With r²SCAN+rVV10, we obtain for Cs2NpTe3 in Cmcm an average volume of cesium atoms by Bader partitioning of 42.7 Å³, an average volume of neptunium atoms by Bader partitioning of 26.7 Å³ and an average volume of tellurium atoms by Bader partitioning of 55.4 Å³.

Calculations on AuSb2As in No. 8 with r2SCAN yield an average volume of gold atoms by Bader partitioning of 24.0 Å³, an average volume of antimony atoms by Bader partitioning of 24.7 Å³ and an average volume of arsenic atoms by Bader partitioning of 22.9 Å³.

Calculations on Ba2EuI6 in P-62m with r²SCAN+rVV10 yield an average volume of barium atoms by Bader partitioning of 28.6 Å³, an average volume of europium atoms by Bader partitioning of 22.1 Å³ and an average volume of iodine atoms by Bader partitioning of 45.7 Å³.

Calculations on Mg13Co in C2/m with r2SCAN yield an average volume of magnesium atoms by Bader partitioning of 15.6 Å³ and an average volume of cobalt atoms by Bader partitioning of 80.9 Å³.

Calculations on V6GaSn in No. 38 with r2SCAN yield an average volume of vanadium atoms by Bader partitioning of 12.9 Å³, an average volume of gallium atoms by Bader partitioning of 18.1 Å³ and an average volume of tin atoms by Bader partitioning of 22.3 Å³.

With r2SCAN, we obtain for Na2SrMg(PO4)2 in No. 14 an average volume of sodium atoms by Bader partitioning of 8.0 Å³, an average volume of strontium atoms by Bader partitioning of 16.3 Å³, an average volume of magnesium atoms by Bader partitioning of 4.6 Å³, an average volume of phosphorus atoms by Bader partitioning of 2.7 Å³ and an average volume of oxygen atoms by Bader partitioning of 14.9 Å³.

With r2SCAN, we obtain for Cs3Rb3AlF8 in No. 166 an average volume of cesium atoms by Bader partitioning of 38.5 Å³, an average volume of rubidium atoms by Bader partitioning of 29.1 Å³, an average volume of aluminum atoms by Bader partitioning of 3.1 Å³ and an average volume of fluorine atoms by Bader partitioning of 16.4 Å³.

Calculations on Tm5Mg24 in I-43m with r2SCAN yield an average volume of thulium atoms by Bader partitioning of 24.9 Å³ and an average volume of magnesium atoms by Bader partitioning of 20.2 Å³.

With r2SCAN, we obtain for WRh2Pt in No. 38 an average volume of tungsten atoms by Bader partitioning of 12.9 Å³, an average volume of rhodium atoms by Bader partitioning of 14.3 Å³ and an average volume of platinum atoms by Bader partitioning of 16.2 Å³.

Calculations on SrNiC2 in No. 38 with r2SCAN yield an average volume of strontium atoms by Bader partitioning of 16.9 Å³, an average volume of nickel atoms by Bader partitioning of 14.4 Å³ and an average volume of carbon atoms by Bader partitioning of 12.4 Å³.

Calculations on MoNi6Rh in Fmmm with r2SCAN yield an average volume of molybdenum atoms by Bader partitioning of 12.6 Å³, an average volume of nickel atoms by Bader partitioning of 10.8 Å³ and an average volume of rhodium atoms by Bader partitioning of 14.3 Å³.

Calculations on Tm2Zn17 in No. 166 with r2SCAN yield an average volume of thulium atoms by Bader partitioning of 16.6 Å³ and an average volume of zinc atoms by Bader partitioning of 15.1 Å³.